Q: What does r2SCAN with a full core hole give for an O atom (of a hydroxyl; neighbours Zn at 2.12 Å (which has 4 O), In at 2.29 Å (5 O), In at 2.60 Å (6 O); H at 0.986 Å; 0.99 Å from the defect) at interstitial H (charge +1; as a hydroxyl; nearest metals Zn at 2.6 Å, Zn at 2.6 Å, In at 2.8 Å, In at 2.9 Å and Ga at 3.2 Å) in low-density amorphous InGaZnO₄ (5.24 g/cm³) (broadening of 1 eV, energy axis shifted so the ZnO peak matches experiment) (remark: such values missed their lab check; a learned potential made the glass)?
A: The oxygen K-edge photoabsorption onset (defined by σ reaching 0.25 Mb) is 532.87 eV, the O K-edge XAS intensity-weighted average energy (IWAE, 528–548 eV) is 538.92 eV, the O K-edge XAS peak position (1st of 2 peaks) is 536.5 eV and the O K-edge photoabsorption peak location (no. 2 of 2) is 539.1 eV.